Simulation summary

Hf2RuRh (space group P4/mmm), (110) face, slab thickness = 9.1 Å
functional: hybrid DFT (HSE06)
remark: doubtful: it includes the strain energy of another functional's geometry
surface energy per unit area: 1.88 J/m2

YScIr (space group Pnma), (001) surface, 12.8 Å film
functional: vdW-DF3-opt2
remark: doubtful: it includes the strain energy of another functional's geometry
surface energy per unit area: 1.29 J/m2

ZrVSb (space group I4/mmm), (100) face, slab thickness = 8.0 Å
functional: DFT (PBEsol)
surface energy per unit area: 1.71 J/m2

TaCo3 (space group P63/mmc), (0001) face, slab thickness = 6.2 Å
functional: DFT (r2SCAN)
surface energy per unit area: 2.49 J/m2

TlGaO2 (space group Ima2), (010) face, slab thickness = 4.0 Å
functional: DFT (r2SCAN)
surface energy per unit area: 0.86 J/m2

AgCd2GaS4 (space group I-42m), (100) face, slab thickness = 5.7 Å
functional: hybrid DFT (HSE06)
surface energy per unit area: 0.62 J/m2

MgZn2P2 (space group P-3m1), (11-20) face, slab thickness = 3.9 Å
functional: MACE-MPA-0 (machine-learned potential)
surface energy per unit area: 0.63 J/m2

inverse trirutile Cr2WO6 (space group P42/mnm), (100) face, slab thickness = 9.1 Å
functional: hybrid DFT (HSE06)
remark: not the ground state
surface energy per unit area: 1.33 J/m2

Ag7Cu2 (space group P-1), (100) face, slab thickness = 14.4 Å
functional: MEAM (force field)
remark: doubtful: a label or description may not fit the structure that was computed
surface energy per unit area: 0.96 J/m2

AgZnGaSe3 (space group Cm), (010) face, slab thickness = 10.0 Å
functional: hybrid DFT (HSE06)
surface energy per unit area: 0.26 J/m2

EuH2 (europium(II) hydride) (space group Pnma), (001) face, slab thickness = 6.9 Å
functional: DFT (r2SCAN)
remark: doubtful: it includes the strain energy of another functional's geometry
surface energy per unit area: 0.82 J/m2

K2OsBr6 (potassium hexabromoosmate(IV)) (space group C2/m), (001) face, slab thickness = 5.9 Å
functional: HSE12
remark: doubtful: it includes the strain energy of another functional's geometry
surface energy per unit area: 0.05 J/m2

AuCoO2 (space group R-3m), (10-10) face, slab thickness = 8.3 Å
functional: r2SCAN+rVV10
surface energy per unit area: 2.23 J/m2

ZrPd2Al5 (space group I4/mmm), (100) face, slab thickness = 10.2 Å
functional: EAM (force field)
surface energy per unit area: 1.14 J/m2

Rh5Al (space group Cmmm), (100) surface, 11.3 Å film
functional: BEEF-vdW
remark: doubtful: it includes the strain energy of another functional's geometry
surface energy per unit area: 2.20 J/m2

YNi2In (space group P63/mmc), (10-10) surface, 7.5 Å film
functional: DFT (PBEsol)
surface energy per unit area: 1.72 J/m2

wurtzite aluminum arsenide (space group P63mc), (11-20) face, slab thickness = 18.0 Å
functional: PET-OMAD-S (machine-learned potential)
surface energy per unit area: 0.72 J/m2

Sr2Pd2Ag (space group P4/mbm), (100) face, slab thickness = 7.4 Å
functional: DFT (PBEsol)
surface energy per unit area: 0.79 J/m2

TiPo (space group P63/mmc), (10-10) face, slab thickness = 12.9 Å
functional: DFT (LDA)
remark: doubtful: it includes the strain energy of another functional's geometry
surface energy per unit area: 0.55 J/m2

Y3Cu (space group P4/mmm), (110) face, slab thickness = 12.2 Å
functional: hybrid DFT (HSE06)
remark: doubtful: it includes the strain energy of another functional's geometry
surface energy per unit area: 0.97 J/m2

HfTi2Ga2 (space group P4/mbm), (100) face, slab thickness = 14.4 Å
functional: PET-MAD-S 1.6 (machine-learned potential)
surface energy per unit area: 2.23 J/m2

V3Ga2 (space group P4/mbm), (100) face, slab thickness = 9.8 Å
functional: DFT (r2SCAN)
surface energy per unit area: 2.58 J/m2

Y4Pd2Ag (space group R-3m), (10-11) face, slab thickness = 4.2 Å
functional: hybrid DFT (HSE06)
remark: doubtful: it includes the strain energy of another functional's geometry
surface energy per unit area: 0.99 J/m2

MgIrZn (space group I4mm), (110) face, slab thickness = 17.8 Å
functional: r2SCAN+SOC
remark: doubtful: it includes the strain energy of another functional's geometry
surface energy per unit area: 1.58 J/m2